* NaSbSe2 (P3112), carriers: both: HSE06 smallest HSE06 direct gap between the first and second conduction bands near the band edge (up to 5 eV) 0.03 eV, minimum effective mass of holes over all directions at the HSE06 level 1.02 m_0, largest eigenvalue of the HSE06 hole effective mass tensor 2.21 m_0, assured HSE06 hole DOS effective mass 2.45 m_0, valence band complexity factor Nv*K* from HSE06 3.2, assured valence-band Fermi surface complexity factor Nv*K* from HSE06 1.5
* TlSrSn2O6 (Fm-3m): r2SCAN+rVV10 crystal density 7.82 g cm⁻³, signed distance to the hull of all other phases (positive above) 140 meV/atom, cohesive energy (E_coh) 4.69 eV atom⁻¹, electronic density of states at the Fermi level N(EF) 0.18 per eV per atom
* TlYO3 (P63cm): r2SCAN crystal density 7.61 g cm⁻³, signed distance to the hull of all other phases (positive above) 5 meV/atom, cohesive energy (E_coh) 5.25 eV atom⁻¹
* KReO4 (potassium tetraoxorhenate(VII)) (I41/amd): r2SCAN crystal density 4.15 g cm⁻³, signed distance to the hull of all other phases (positive above) 32 meV/atom, cohesive energy (E_coh) 5.32 eV atom⁻¹; vs experiment: KReO4 (tetragonal, I41/a): density = 4.68 g/cm³